formula & space group & case & functional & remark & result \\
\hline
Fr2CaZnI6 & P-3m1 & - & r²SCAN & without LO-TO splitting & ω$_{max}$(Γ) 213 1/cm \\
GaAl2BAs4 & P3m1 & - & GFN1-xTB (tight binding) & - & second-order elastic constant C$_{44}$ 25.61 GPa; isotropic Poisson ratio (VRH) 0.320; Vickers hardness H$_V$ from an empirical formula 4.898 GPa; polycrystalline longitudinal sound velocity 5.225 km/s; transverse acoustic velocity v$_T$ in polycrystalline form 2.686 km/s; Debye temperature (elastic) 329.7 K \\
cubic YLaMg$_4$ & F$\bar{4}$3m & - & WC & - & softest optical mode frequency at q = 0 (negative if unstable) 77.19 1/cm \\
orthorhombic AuPd$_4$ & Immm & (010)-plane biaxial strain: +0.5% & PBEsol & without LO-TO splitting & ω$_{max}$(Γ) 208 1/cm \\
Sc2SiGeO7 & Cm & - & optB86b-vdW & - & electron effective mass 2.19 m_e \\
cubic perovskite NbCaO$_3$ & - & - & HSE06 & - & V/N 12.6 Å3/atom \\
monoclinic Ta$_4$CP & C2/m & - & GAM & - & density of states within about 0.2 eV of the Fermi energy 0.406 states/eV per atom \\
Cu5In & C2/m & - & r²SCAN & - & softest optical mode frequency at q = 0 (negative if unstable) 75.78 1/cm \\